Compound & Symmetry & Method & Remark & Result \\
\hline
Co2Ge & Pnma & r2SCAN & the magnetic order is undecided & magnetization M 0.6 μB/atom \\
Sr2Cu2ZrS5 & C2/m & r2SCAN & - & r2SCAN high-frequency relative permittivity 8.02 \\
trigonal TiYSbO$_6$ & P312 & HSE06 & - & magnetization M 0.0 μB/atom \\
cubic AgBC$_4$N$_4$ (silver tetracyanoborate) & P$\bar{4}$3m & r2SCAN+rVV10 & - & atomic volume 19 A^3/atom \\